## zinc-blende GaSb (F-43m), Sn substituting for Ga, 1 in 16
DFT-PBE results
theoretical energy gap between occupied and unoccupied states: 0.000 eV